DFT results

Formula, Space group, Case, Theory, Remark, Surface energy [J/m²]
monoclinic Na2IrO4, "C2/m, No. 12", "(001)-oriented surface, 5.2 Å film", MACE-MPA-0 (machine-learned potential), -, 0.44
rhombohedral In3Se2, "R-3m, No. 166", "(10-11)-oriented surface, 3.5 Å film", DFT-HSE06, doubtful: it includes the strain energy of another functional's geometry, 0.43
orthorhombic Ba3Ge4, "Immm, No. 71", "(010)-oriented surface, 10.0 Å film", optB88-vdW, doubtful: it includes the strain energy of another functional's geometry, 0.83
Sc4TiAs5, I4/m, "(110) surface, 11.9 Å film", SCAN+rVV10, doubtful: it includes the strain energy of another functional's geometry, 1.30
orthorhombic TaVSi, "Pnma, No. 62", "(001)-oriented surface, 7.8 Å film", DFT (LDA), doubtful: it includes the strain energy of another functional's geometry, 3.29
cubic MgO2, "Pa-3, No. 205", "(110)-oriented surface, 5.1 Å film", DFT-PBEsol, -, 1.89
hexagonal Ca2Pd3Sb, "P63/mmc, No. 194", "(10-10)-oriented surface, 14.5 Å film", PET-OMat-S (machine-learned potential), -, 0.85
fergusonite LuNbO4, "C2/c, No. 15", "(010)-oriented surface, 5.4 Å film", PET-OMat-S+D3(BJ) (machine-learned potential), -, 1.43
rhombohedral MgTiN2, "R-3m, No. 166", "(10-10)-oriented surface, 3.5 Å film", PET-OMat-S (machine-learned potential), -, 2.10
Ti3AlO, Cmcm, "(110) surface, 11.6 Å film", DFT-r2SCAN, -, 2.21
monoclinic NbWGe4, "C2/m, No. 12", "(110)-oriented surface, 12.4 Å film", SCAN, doubtful: it includes the strain energy of another functional's geometry, 1.86
monoclinic Ca3N2, "C2/m, No. 12", "(100)-oriented surface, 4.9 Å film", DFT-r2SCAN, -, 0.97
triclinic LiCdBO3, "P-1, No. 2", "(001)-oriented surface, 16.5 Å film", PET-OMAD-S (machine-learned potential), -, 0.31
trigonal TlMnAsI6, "P312, No. 149", "(11-20)-oriented surface, 11.0 Å film", DFT-PBEsol, -, 0.15
hexagonal Ru2CoCu, "P-6m2, No. 187", "(11-20)-oriented surface, 7.8 Å film", DFT-HSE06, doubtful: it includes the strain energy of another functional's geometry, 1.74
Ba2CaS3, Immm, "(100) surface, 8.6 Å film", DFT-r2SCAN, -, 0.76
cubic TaMoNiAl, "F-43m, No. 216", "(110)-oriented surface, 4.3 Å film", DFT (LDA), doubtful: it includes the strain energy of another functional's geometry, 2.43
orthorhombic MnFe3Co2, "Cmmm, No. 65", "(010)-oriented surface, 11.9 Å film", DFT-HSE06, doubtful: it includes the strain energy of another functional's geometry, 2.46
CrRh8, I4/mmm, "(110) surface, 11.3 Å film", HISS, doubtful: it includes the strain energy of another functional's geometry, 2.63
monoclinic UTi2O6, "C2/m, No. 12", "(110)-oriented surface, 13.7 Å film", SevenNet-l3i5 (machine-learned potential), -, 0.69
Sn3Se4, C2/m, "(001) surface, 12.4 Å film", vdW-DF2, doubtful: it includes the strain energy of another functional's geometry, 0.39
tetragonal AgIn4, "I4/mmm, No. 139", "(110)-oriented surface, 4.6 Å film", MACE-MPA-0 (machine-learned potential), -, 0.45
La3Mn2N5, Immm, "(100) surface, 7.2 Å film", BEEF-vdW, not the ground state; doubtful: it includes the strain energy of another functional's geometry, 1.42
MgYNi2Si2, P-3m1, "(10-10) surface, 10.5 Å film", DFT-r2SCAN, -, 2.09